formula & symmetry & case & method & remark & change in fault energy per 1% of sites, estimated for a dilute random solid solution [mJ/m²] \\
\hline
Ag & Fm-3m & Sb on Ag's site at the coherent twin boundary on (111) & r2SCAN (VASP) & this method missed its lab check & -1.4 \\